Simulation summary

U-Hg compound UHg2 (P6/mmm) / DFT-r2SCAN (remark: doubtful) / lowest zone-center optical phonon frequency (negative if imaginary): 49.21 1/cm
SnV2S5Te (P3m1), biaxial ε_∥ = +0.5%, (0001) plane / HSE06+D3(BJ) / magnetization M: 0.22 μB per atom
Cd3Sn2Se2Te3 (C2/m) / DFT-r2SCAN / lowest zone-center optical phonon frequency (negative if imaginary): -34.45 1/cm
MgV2O5 (magnesium vanadium oxide) (Cmcm), pressure: 12 GPa / DFT-r2SCAN / max. atomic spin moment m_s: 1.011 μ_B
HfSnO4 (hafnium tin oxide) (P-4m2), pressure: 9 GPa / MS2 / V/N: 10.7 Å3/atom
Sc4CPb2 (I4/mmm) / PET-OMat-S (machine-learned potential) / lowest zone-center optical phonon frequency (negative if imaginary): 69.11 1/cm
ordered InTe0.25Se0.5S0.25 (P3m1) / HSE06@PBE / theoretical lowest direct band-gap energy E_dir: 0.838 eV
Y-Ru-Ga compound Y2Ru2Ga3 (C2/m) / DFT-r2SCAN / DOS near E_F (about ±0.2 eV): 0.451 states/eV per atom